First-principles data

Q: What does r2SCAN molecular dynamics give for one impact of a neutral 25 eV Ar atom on initially bare TiN(100), after 11.2 exchanges per nm² of N for 2 O (incident along the normal, on a line that passes 1.72 Å from O 0.4 Å above the top and 1.61 Å from O 0.2 Å above the top, slab at 0 K, depths below the host's highest atom, negative above it) (remark: one trajectory, not a mean)?
A: The depth of the projectile (at 40 fs) is -0.54 Å, the depth of the projectile (at 53.8 fs) is -0.60 Å, the depth of the projectile (at 72.6 fs) is -0.85 Å, the depth of the projectile (at 97.9 fs) is -1.45 Å, the depth of the projectile (at 134.8 fs) is -2.71 Å and the depth of the projectile (at 151.6 fs) is -3.30 Å.

Task: estimate the r2SCAN+rVV10//rev-vdW-DF2 result for the reaction Al(N(CH3)2)3* → Al(N(CH3)2)2* + N(CH3)2* on Al-terminated θ-CuAl2(001) precovered with 2.2 hfac per nm² (1.83 nm² cell, hfac: hexafluoroacetylacetonate) (remark: the same calculation in rev-vdW-DF2 missed its lab check on clean surfaces' barriers; the surface itself rearranges; the layer rearranges into a higher form than its reference, and a lower one may exist; the layer has a lower arrangement that the search missed; the search may have missed a lower arrangement of the layer).
Answer: activation barrier from the adsorbed reactant 1.69 eV

Task: estimate the r²SCAN result for the P21/c monoclinic phase of Hf<sub>0.5</sub>Zr<sub>0.5</sub>O<sub>2</sub> with Tb dopants at 18.8% of cation sites and charge-neutralizing O vacancies at 4.69% of sites (σ = 0, single SQS configuration, Hf<sub>13</sub>Zr<sub>13</sub>Tb<sub>6</sub>O<sub>61</sub>) (remark: not checked against measurements).
Answer: mean optical permittivity 4.51

Q: What does HSE06 give for a silicon dopant on a gallium site neighboring a nitrogen dopant on an arsenic site in GaAs (charge 0, spin 1/2, about Cs symmetry, nucleus: N with 1 Si at 1.83 Å and 3 Ga at 2.14 to 2.16 Å, part of the defect, 1.83 Å from the atom with the most spin) (remark: this charge is never the stable one; probably depends on the cell's size)?
A: The principal ¹⁴N hyperfine value (smallest in size) is 173 MHz, the principal ¹⁴N hyperfine value (middle in size) is 174 MHz, the principal ¹⁴N hyperfine value (largest in size) is 175 MHz and the core-polarization part of the isotropic ¹⁴N hyperfine coupling is 5.05 MHz.

Q: What does PBEsol give for Co (#194) ([1-100] shear on (0001) at fixed hydrostatic p = 8 GPa, other σ<sub>ij</sub> relaxed, σ and ε taken with respect to the unsheared state at p)?
A: The strain enthalpy (at 14% shear strain) is 53.5 meV/atom.

Q: What does HSE06 on r2SCAN geometries give for an In atom (bonded to 6 O; 2.60 Å from the defect) at interstitial H (charge -1; as a hydroxyl; nearest metals Zn at 2.6 Å, In at 2.6 Å, In at 2.7 Å, In at 2.8 Å and In at 2.8 Å) in amorphous indium zinc oxide with an atomic In:Zn ratio of 5:1 (remark: such values missed their lab check, which had only other elements; a learned potential made the glass; it may ionize in a larger cell; metals trap two of the electrons, and in HSE06 such forms are almost never as stable as charge +1; includes a lasting rearrangement of the glass)?
A: The quadrupole coupling C_Q of ¹¹⁵In is 179 MHz.

Task: estimate the PBEsol result for Fe (#229) (under (110)[001] shear, all other stress components relaxed).
Answer: strain normal to the plane (at 1.4% shear strain) 0.0 %, strain normal to the plane (at 3.5% shear strain) 0.3 %, strain normal to the plane (at 7% shear strain) 1.0 %, strain normal to the plane (at 10.5% shear strain) 2.2 %, strain normal to the plane (at 14% shear strain) 3.7 % and strain normal to the plane (at 17.5% shear strain) 5.1 %

Task: estimate the r²SCAN result for substitutional Re on the Ru site in amorphous Ru<sub>37</sub>Ta<sub>37</sub>N<sub>26</sub> (site average) (remark: a learned potential made the glass).
Answer: Bader charge of Re -0.35 e, Bader volume of Re 17.5 Å³, magnetic moment of Re 0 μB and distance from Re to its nearest atom 2.27 Å

Q: What does LC-ωPBE-D3(BJ)/SMD//B3LYP-D4 give for the aqueous reaction in which H<sub>2</sub>O<sub>2</sub> combined with HCl oxidizes the silicon–silicon bond of SiH<sub>2</sub>(OH)-SiH<sub>3</sub> (a molecular model of silicon) (3 extra explicit H2O, preassociated etchant at 1 mol/L, multistep oxidation) (remark: this method missed its lab check; the change with temperature is unreliable)?
A: The log10 of the Eyring rate per bond in s⁻¹ (80 °C, 1 mol/L of preassociated etchant) is -5.1.

Q: What does PBE0-D3(BJ)/SMD//B3LYP-D4 give for the aqueous Si-N bond-breaking etch reaction between two HF molecules and the Si(OH)F<sub>2</sub>-NHSiH<sub>3</sub> cluster model of SiN_x (associative mechanism, 3 additional explicit waters, preformed etchant complex at 1 mol/L) (remark: this method missed its lab check; ωB97M-V's Si-N barriers are far below those from measured etch rates)?
A: The Gibbs energy barrier at 25 °C (largest rise from the reactants or any minimum reached first) is 40.9 kJ/mol and the log10 of the Eyring rate per bond in s⁻¹ (25 °C, 1 mol/L of preassociated etchant) is 5.6.

Task: estimate the HSE06 on r2SCAN geometries result for Zn<sub>2</sub>SnO<sub>4</sub> (P<sub>4122</sub>) doped to 3.1×10²¹ cm⁻³ with Ta on the Sn sublattice (25% of sites) (without spin-orbit coupling, periodic arrangement of neutral dopant atoms, undoped bulk r2SCAN cell dimensions) (remark: this method missed its lab check; the mass is rough, as the band is strongly mixed).
Answer: optical effective mass of the electrons 0.668 m_e and unscreened plasma energy 2.52 eV

Q: What does HSE06 ΔSCF on r2SCAN geometries give for a Ga atom (neighbours O at 1.81, 1.88, 1.90 and 2.25 Å; H at 1.66 Å; nearest metal Zn at 2.75 Å; 1.66 Å from the defect) at an O vacancy holding one H (charge -1; as H on metal; the missing O was bonded to 2 Ga and 1 Zn; nearest metals Zn at 1.7 Å, Ga at 1.9 Å, Zn at 2.5 Å, Zn at 3.0 Å and Ga at 3.1 Å) in amorphous gallium zinc oxide with an atomic Ga:Zn ratio of 1:1 (remark: not checked against measurements; a learned potential made the glass; metals trap two of the electrons; includes a lasting rearrangement of the glass; without the cell's charged background, about 0.2 eV higher per unit of positive charge)?
A: The core-level Ga 2p binding-energy shift (relative to its element's mean in the defect-free film) is -0.13 eV.

Q: What does optB88-vdW//rev-vdW-DF2 give for the reaction Ru(Me-amd)2(CO)2* → Ru(Me-amd)(CO)2* + Me-amd* on Ru(0001) precovered with 1.3 Me-amd per nm² (1.59 nm² cell, Me-amd: N,N'-dimethylacetamidinate) (remark: the same calculation in rev-vdW-DF2 missed its lab check on clean surfaces' barriers; the search may have missed a lower arrangement of the layer)?
A: The activation barrier from the adsorbed reactant is 0.40 eV and the energy of the transition state relative to the gas-phase reactant is -3.99 eV.

Task: estimate the B3LYP-D4/C-PCM result for the transition state in the aqueous oxidation of the Ge-Si bond of GeH(SiH3)2-SiH3 (a cluster model of SiGe) by H2SO5 (3 further explicit waters, etchant at 1 mol/L, its parts already together, one-step oxidation; at this point: Ge-O forms, Si-O forms, Ge-Si breaks, O-O breaks and H transfer).
Answer: Ge-Si distance (bond to the leaving group) 2.503 Å, magnitude of the imaginary frequency 552 cm-1, Ge-O distance (forming bond) 2.731 Å and angle between the forming bond and the bond to the leaving group 48 degrees

Q: What does G0W0@ωB97X-D3(BJ)//ωB97X-D3(BJ) give for gaseous Y(EtCp)3 (name: tris(ethylcyclopentadienyl)yttrium) (remark: not checked against measurements)?
A: The binding energy of occupied level 13 (counted from the highest, with levels of like energy grouped) is 16.4 eV, the binding energy of occupied level 14 (counted from the highest, with levels of like energy grouped) is 17.1 eV, the binding energy of occupied level 15 (counted from the highest, with levels of like energy grouped) is 17.7 eV, the binding energy of occupied level 16 (counted from the highest, with levels of like energy grouped) is 20.2 eV, the binding energy of occupied level 17 (counted from the highest, with levels of like energy grouped) is 21.9 eV and the binding energy of occupied level 18 (counted from the highest, with levels of like energy grouped) is 24.5 eV.

Q: What does HSE06 (partly with r2SCAN force constants) + T-matrix and Boltzmann transport give for a copper interstitial defect in sapphire (Al<sub>2</sub>O<sub>3</sub>) (defect charge +2, spin moment 1 μ<sub>B</sub>, 1×10²⁰ defects per cm³, phonon-electron scattering not included) (remark: the same calculation in r2SCAN missed its lab check on dopants that give free carriers; the defect's scattering is probably a little low; leaves out scattering by the defect's spin or reorientation)?
A: The lattice thermal conductivity at 300 K (perpendicular to c) is 26.1 W/(m K) and the lattice thermal conductivity at 300 K (along c) is 27.2 W/(m K).